Calculated properties

Cl substituting for W at the (103)[010] symmetric tilt grain boundary in C11b WSi2, substituting for W 1.5 Å from the boundary plane, one solute atom per 1.00 nm² | r²SCAN (remark: not checked against measurements) | segregation energy from substitutional solution in the WSi2 bulk (negative when the solute is bound) -1.32 eV